Task: estimate the rev-vdW-DF2//r²SCAN+rVV10 result for the etch step (*Si)2SiBr2 + Cl(g) → (*Si)SiBr2Cl + *Si• (Cl• breaking the Si-Si back bond; once the site has reacted with 1 Br2) on Si(100)-(2×1), with one Br on each dimer atom (1.18 nm² cell) (remark: r2SCAN+rVV10 missed its lab check on barriers; includes the strain of a crowded layer; its electronic state is in doubt; one ligand starts as a bridge to another atom; other bonds change too; semilocal DFT tends to lower or remove radicals' barriers; without the halogen atom's spin-orbit coupling).
Answer: transition-state energy relative to the separated reactants -0.45 eV

Task: estimate the PBE0-D3(BJ) on r²SCAN+rVV10 geometries result for the reaction B-O + CH3OH → B-OCH3 + H-O of one molecule with one B-O bond in BPSG with an atomic ratio B:P:Si = 3:2:14 (modeled as Si28B6P4O75) (lowest obtained in a survey of bonds of the same type) (remark: barely checked against measurements; the glass is a bond-switching model; probably about 0.2 eV too low, to judge by coupled cluster on molecules).
Answer: transition-state energy relative to the gas-phase molecule and pristine glass 0.40 eV

Q: What does r²SCAN+rVV10 give for the reaction S-S + H2 → S-H + H-S of one molecule with one S-S bond in amorphous GeS2 (at one 2.05 Å bond picked for a low transition state and as typical, with the attacked S bonded to 1 S and 1 Ge, and the leaving S to 1 S and 1 Ge at an angle of 100° to the bond) (remark: barely checked against measurements; a learned potential made the glass; other bonds change too; probably about 0.2 eV too low, to judge by coupled cluster on molecules; includes a lasting rearrangement of the glass)?
A: The transition-state energy relative to the gas-phase molecule and pristine glass is 2.11 eV.

Q: What does PBE0-D3(BJ) on r²SCAN+rVV10 geometries give for the reaction Si-C + H2S → Si-SH + H-C of one molecule with one Si-C bond in a-SiC:H with 42 at.% H (modeled as Si40C44H60) (lowest obtained in a survey of bonds of the same type) (remark: barely checked against measurements; the glass is a bond-switching model; probably about 0.2 eV too low, to judge by coupled cluster on molecules)?
A: The transition-state energy relative to the gas-phase molecule and pristine glass is 1.23 eV.

Q: What does PBE0-D3(BJ) on r²SCAN+rVV10 geometries give for the reaction Si-N + H2 → Si-H + H-N of one molecule with one Si-N bond in a-Hf2Si2O5N2 (one representative bond, length 1.69 Å, reacting Si center with 2 O and 2 N neighbors, departing N with 3 Si at 120° and 151° relative to the bond) (remark: barely checked against measurements; a learned potential made the glass; other bonds change too; probably about 0.2 eV too low, to judge by coupled cluster on molecules; the search is unsure in glasses with a metal; the attacked bond doesn't fully break)?
A: The transition-state energy relative to the gas-phase molecule and pristine glass is 2.59 eV and the reaction barrier measured from the molecule's most stable state beside the bond is 2.90 eV.

Task: estimate the rev-vdW-DF2//r²SCAN+rVV10 result for the etch step (*O)2SiF2 + F(g) → (*O)SiF3 + *O• (F• breaking the Si-O back bond, from the Si side; once the site has reacted with 1 HF) on α-cristobalite SiO2(101) with an F coverage of 4.9 nm⁻² (1.63 nm² supercell) (remark: r2SCAN+rVV10 missed its lab check on barriers; a barrierless path may exist; a structure isn't fully relaxed; semilocal DFT tends to lower or remove radicals' barriers).
Answer: transition-state energy relative to the separated reactants -0.55 eV

Q: What does r²SCAN on r²SCAN+rVV10 geometries give for the reaction Si-CH3 + HBr → Si-Br + CH4 of one molecule with one Si-CH3 bond in porous OSG low-k dielectric (SiCOH) with Si:CH3 = 3:2 (represented by Si27C18O45H54) (at one 1.84 Å Si–C linkage selected for a low-energy final state, target Si bonded to 3 O and 1 C, leaving C to 3 H and 1 Si, with Si–C–X angles of 110°, 111° and 111°) (remark: barely checked against measurements; the glass is a bond-switching model; probably about 0.2 eV too low, to judge by coupled cluster on molecules)?
A: The transition-state energy relative to the gas-phase molecule and pristine glass is 1.67 eV and the reaction barrier measured from the molecule's most stable state beside the bond is 1.73 eV.

Task: estimate the rev-vdW-DF2 on r²SCAN+rVV10 geometries result for the reaction Si-O + HBr → Si-Br + H-O of one molecule with one Si-O bond in silicon oxycarbide (amorphous, 9 at% C, 0 at% H, model formula Si42C10O64) (averaged over 3 representative bonds) (remark: barely checked against measurements; the glass is a bond-switching model; probably about 0.2 eV too low, to judge by coupled cluster on molecules; at some sites the attacked bond doesn't fully break).
Answer: transition-state energy relative to the gas-phase molecule and pristine glass 1.90 eV and reaction barrier measured from the molecule's most stable state beside the bond 2.31 eV

Task: estimate the HSE06-D3(BJ)//r²SCAN+rVV10 result for the reaction N2H4(g) → N2H3* + H* (dissociative adsorption; N2H3 goes to the In rest atom and H to the In adatom) at an adatom and the nearest rest atom (bare In and bare In) on clean InN(0001) 2x2, In adatom model (1.30 nm² supercell) (remark: r2SCAN+rVV10 missed its lab check on barriers; its electronic state is in doubt).
Answer: transition-state energy relative to the separated reactants -0.20 eV and Ea,rev 0.95 eV

Q: What does RPBE//r²SCAN+rVV10 give for the reaction N-SiHCl2* + NH2 → N-SiHCl(NH2)* + Cl (ligand's substitution by a radical; following N-H* + SiHCl3 → N-SiHCl2* + HCl; the grafted Si is bonded to one NH of the surface) on β-Si3N4(0001) with 6.0 NH2 and 6.0 NH per nm² (1.50 nm² cell) (remark: not checked against measurements; a barrierless path may exist; a higher saddle may lie on the way; a lower path may exist)?
A: The transition-state energy relative to the separated reactants is 0.39 eV, the reverse activation energy from the adsorbed products is 1.16 eV and the Ea,overall incl. desorption (largest energy increase from any state to a later one) is 0.99 eV.

Q: What does r²SCAN on r²SCAN+rVV10 geometries give for the reaction Ge-O + HCl → Ge-Cl + H-O of one molecule with one Ge-O bond in a-GeO2 (for one 1.75 Å Ge–O bond chosen for its low-energy transition state, attacked Ge coordinated by 4 O, leaving O by 2 Ge, Ge–O–Ge angle 128°) (remark: barely checked against measurements; a learned potential made the glass; other bonds change too; probably about 0.2 eV too low, to judge by coupled cluster on molecules; the highest of 2 saddles; a higher saddle may lie on the way)?
A: The transition-state energy relative to the gas-phase molecule and pristine glass is 0.21 eV and the reaction barrier measured from the molecule's most stable state beside the bond is 0.46 eV.

Q: What does r²SCAN on r²SCAN+rVV10 geometries give for the reaction Al-O + HBr → Al-Br + H-O of one molecule with one Al-O bond in a-Al2SiO5 (one scissile bond of 2.09 Å picked for a low-energy TS, attacked Al centre bearing 5 O, departing O bearing 1 Si and 2 Al at 92° and 132° to the scissile bond) (remark: barely checked against measurements; a learned potential made the glass; probably about 0.2 eV too low, to judge by coupled cluster on molecules; the search is unsure in glasses with a metal)?
A: The transition-state energy relative to the gas-phase molecule and pristine glass is 0.50 eV and the reaction barrier measured from the molecule's most stable state beside the bond is 0.74 eV.

Task: estimate the r²SCAN on r²SCAN+rVV10 geometries result for the reaction Ti-O + H2 → Ti-H + H-O of one molecule with one Ti-O bond in amorphous SrTiO3 (at one 1.74 Å bond picked as typical, with the attacked Ti bonded to 5 O, and the leaving O to 1 Ti and 3 Sr at angles of 111°, 127° and 142° to the bond) (remark: barely checked against measurements; a learned potential made the glass; other bonds change too; probably about 0.2 eV too low, to judge by coupled cluster on molecules; the search is unsure in glasses with a metal; reducing the cations instead may be far more favourable; the attacked bond doesn't fully break).
Answer: transition-state energy relative to the gas-phase molecule and pristine glass 1.72 eV

Task: estimate the r²SCAN on r²SCAN+rVV10 geometries result for the reaction Si-Si + H2 → Si-H + H-Si of one molecule with one Si-Si bond in hydrogenated silicon-rich silicon nitride (SRN, a-SiN:H, H atomic fraction 13%) represented by Si52N56H16 (lowest obtained in a survey of bonds of the same type) (remark: barely checked against measurements; the glass is a bond-switching model; probably about 0.2 eV too low, to judge by coupled cluster on molecules).
Answer: transition-state energy relative to the gas-phase molecule and pristine glass 1.44 eV

Q: What does rev-vdW-DF2 on r²SCAN+rVV10 geometries give for the reaction Si-C + HBr → Si-Br + H-C of one molecule with one Si-C bond in bridged organosilica glass (SiCOH) with 25% CH2 and 75% O bridges (simulated as Si32C16O48H32) (attack on Si bonded to 2 O and 2 C, cleaving one 1.87 Å bond to C that carries 2 H and 2 Si, at 108°, 108° and 120° to that bond, site chosen for low TS energy) (remark: barely checked against measurements; the glass is a bond-switching model; probably about 0.2 eV too low, to judge by coupled cluster on molecules)?
A: The transition-state energy relative to the gas-phase molecule and pristine glass is 1.00 eV and the reaction barrier measured from the molecule's most stable state beside the bond is 1.11 eV.

Task: estimate the r²SCAN on r²SCAN+rVV10 geometries result for the reaction Si-O + H2 → Si-H + H-O of one molecule with one Si-O bond in a-Zn2SiO4 (lowest obtained in a survey of bonds of the same type) (remark: barely checked against measurements; a learned potential made the glass; probably about 0.2 eV too low, to judge by coupled cluster on molecules; the search is unsure in glasses with a metal; reducing the cations instead may be far more favourable; a higher saddle may lie on the way).
Answer: transition-state energy relative to the gas-phase molecule and pristine glass 1.31 eV